Calculated properties

rVV10 predicts that Ge substituting for Bi (site 2 of 2) in Bi3Se4 (R-3m) (1 in 12) (remark: doubtful) has a mean density of states in a window of roughly ±0.4 eV centred on E_F of 0.368 states/eV per atom.
r2SCAN predicts that a neutral C interstitial defect (C_i) in cubic BaFeAl3 (Pm-3m, no. 221) (35-site supercell) has a mean density of states in a window of roughly ±0.4 eV centred on E_F of 0.333 states/eV per atom.
LDA gives an Au atom occupying an Ag lattice site (Au_Ag) in tetragonal La2AgCu3Al4 (P-4m2, no. 115) (on 1 of 4 sublattice sites) a mean density of states in a window of roughly ±0.4 eV centred on E_F of 0.664 states/eV per atom.
r2SCAN predicts that Ni6BSi2 (P31m) has a mean density of states in a window of roughly ±0.4 eV centred on E_F of 0.463 states/eV per atom.
r2SCAN+SOC predicts that In substituting for Pb in Pb2TiNbO6 (Fm-3m) (1 in 8) (remark: doubtful) has a mean density of states in a window of roughly ±0.4 eV centred on E_F of 0.241 states/eV per atom.
vdW-DF-cx predicts that TiTaCN (R3m) has a mean density of states in a window of roughly ±0.4 eV centred on E_F of 0.330 states/eV per atom.
HSE12s gives a neutral Te vacancy defect (v_Te) in tetragonal ScAsTe (P4/nmm, no. 129) (24-site supercell) (remark: doubtful) a mean density of states in a window of roughly ±0.4 eV centred on E_F of 0.177 states/eV per atom.
r2SCAN gives a Ge atom occupying an Al lattice site (Ge_Al) (next to 4 P) in rhombohedral Ga3Al2P3Sb2 (R3m, no. 160) (12.5% Ge doping) a mean density of states in a window of roughly ±0.4 eV centred on E_F of 0.079 states/eV per atom.
vdW-DF-C09 gives Li substituting for Zn in SrMg2Zn2Ge2 (R-3m) (1 in 8) (remark: doubtful) a mean density of states in a window of roughly ±0.4 eV centred on E_F of 0.237 states/eV per atom.
PBEsol predicts that SrCu3Ge2 (P63/mmc) has a mean density of states in a window of roughly ±0.4 eV centred on E_F of 0.384 states/eV per atom.
HSE06+D3(BJ) predicts that a neutral S vacancy defect (v_S) (site 4 of 8) in trigonal Hf4ZrS8Te2 (P3m1, no. 156) (45-site supercell) has a mean density of states in a window of roughly ±0.4 eV centred on E_F of 0.262 states/eV per atom.
HSE06 gives orthorhombic Pd3Ni4Ge4 (Imm2, no. 44) a mean density of states in a window of roughly ±0.4 eV centred on E_F of 0.274 states/eV per atom.
LDA predicts that N substituting for S (site 2 of 6) in Mo3SnS6Se2 (P3m1) (1 in 18) has a mean density of states in a window of roughly ±0.4 eV centred on E_F of 0.128 states/eV per atom.
PBEsol gives a neutral N vacancy defect (v_N) in trigonal Hf6N2O (P-31m, no. 162) (27-site supercell) a mean density of states in a window of roughly ±0.4 eV centred on E_F of 0.603 states/eV per atom.
HSE06 gives cubic V6SnGe (Pm-3, no. 200) a mean density of states in a window of roughly ±0.4 eV centred on E_F of 0.892 states/eV per atom.
LDA gives Mg at a substitutional site (Mg_Ag) (site 1 of 2) in 4H hexagonal silver (on 1 of 48 sublattice sites) a mean density of states in a window of roughly ±0.4 eV centred on E_F of 0.265 states/eV per atom.
HSE06 gives Al substituting for Ge (site 2 of 2) in V12SnGe3 (Pmmm) (1 in 6) (remark: doubtful: the cell isn't fully relaxed) a mean density of states in a window of roughly ±0.4 eV centred on E_F of 0.725 states/eV per atom.
PBEsol predicts that a Pt atom occupying an Au lattice site (Pt_Au) (next to 10 Au and 2 Cr) in tetragonal CrAu8 (I4/mmm, no. 139) (on 1 of 24 sublattice sites) has a mean density of states in a window of roughly ±0.4 eV centred on E_F of 0.423 states/eV per atom, an electron spin polarization in an energy window around E_F of 22.83 % and a max. atomic spin moment m_s of 3.713 Bohr magnetons.
r2SCAN predicts that Ti substituting for Co in D019 WCo3 (P63/mmc) (1 in 18) has a mean density of states in a window of roughly ±0.4 eV centred on E_F of 0.668 states/eV per atom, an electron spin polarization in an energy window around E_F of 8.63 %, a total spin magnetic moment of the cell of 8.697 Bohr magnetons and a max. atomic spin moment m_s of 0.996 Bohr magnetons.
PBEsol+SOC predicts that W2Co3Pt4 (C2/m) has a mean density of states in a window of roughly ±0.4 eV centred on E_F of 0.892 states/eV per atom, a max. atomic spin moment m_s of 1.127 Bohr magnetons and a highest atom-resolved orbital moment m_L in absolute value of 0.031 Bohr magnetons.
HSE06 gives rhombohedral La8As3Se5 (R-3m, no. 166) a mean density of states in a window of roughly ±0.4 eV centred on E_F of 0.377 states/eV per atom.
HSE06 predicts that P substituting for Pt in PtTe (R-3m) (1 in 14) has a mean density of states in a window of roughly ±0.4 eV centred on E_F of 0.393 states/eV per atom.
PBEsol predicts that a Ti atom occupying a Zr lattice site (Ti_Zr) in monoclinic ScHfZr2N (P2/m, no. 10) (on 1 of 12 sublattice sites) has a mean density of states in a window of roughly ±0.4 eV centred on E_F of 0.898 states/eV per atom.
BEEF-vdW gives ZrTiNi2Ge4 (P4mm) a mean density of states in a window of roughly ±0.4 eV centred on E_F of 0.688 states/eV per atom.